Simulation summary

NbWSi4 (space group C2/m) (under -3% of biaxial strain in the (001) plane ({101} on the underlying tetragonal axes)) was studied in DFT (PBE), where its DOS within ~0.4 eV of EF equals 0.253 states/eV per atom. Within DFT (r2SCAN), neutral V_Pb (next to 1 C) in trigonal Pb3C2Ge (space group #156) (24-atom cell) is found to have a DOS within ~0.4 eV of EF of 0.276 states/eV per atom. A neutral Sn-on-Se antisite in SnPt2Se6 (space group R-3) (36-atom cell) was studied in PBE+D3(BJ), where its DOS within ~0.4 eV of EF equals 0.244 states/eV per atom. Neutral Sn_i in monoclinic SnAl4Cu4Pd (space group #8) (30-atom cell) was studied in DFT (PBEsol), where its DOS within ~0.4 eV of EF equals 0.274 states/eV per atom. Within LDA (VWN), fcc Sc (remark: doubtful: the k-mesh, or the interpolation on it, may be too coarse) is found to have a DOS within ~0.4 eV of EF of 1.784 states/eV per atom. TiN was studied in AM05, where its DOS within ~0.4 eV of EF equals 0.406 states/eV per atom. alpha-MoB2 (space group P6/mmm) was studied in rSCAN, where its DOS within ~0.4 eV of EF equals 0.464 states/eV per atom. As_Sn in orthorhombic Si2GeSn (space group #51) (12.5% As) was studied in r2SCAN+rVV10 (remark: doubtful), where its DOS within ~0.4 eV of EF equals 0.126 states/eV per atom. Sb_Nb in trigonal NbHf2N3 (space group #164) (1 in 4) was studied in DFT (PBE), where its DOS within ~0.4 eV of EF equals 0.345 states/eV per atom. hexagonal Al5Ni2 (space group #194) was studied in DFT-LDA, where its DOS within ~0.4 eV of EF equals 0.348 states/eV per atom. Within DFT (PBEsol), hexagonal TaSiC2 (space group #186) is found to have a DOS within ~0.4 eV of EF of 0.355 states/eV per atom. monoclinic Ti5C2N3 (space group #12) was studied in DFT-LDA, where its DOS within ~0.4 eV of EF equals 0.335 states/eV per atom. Within DFT (PBEsol), neutral V_Hf (site 2 of 2) in hexagonal W3ZrHf2N6 (space group #174) (36-atom cell) is found to have a DOS within ~0.4 eV of EF of 0.247 states/eV per atom. Within DFT (PBE), cubic Pb3SiGe4 (space group #215) is found to have a DOS within ~0.4 eV of EF of 0.193 states/eV per atom. W (space group Im-3m) was studied in WC, where its DOS within ~0.4 eV of EF equals 0.475 states/eV per atom. A 2D sheet of TiCl3 was studied in RPBE, where its DOS within ~0.4 eV of EF equals 0.687 states/eV per atom, its spin polarisation in the vicinity of the Fermi level equals 99.35 % and its maximum spin magnetic moment on a single atom equals 1.083 Bohr magnetons.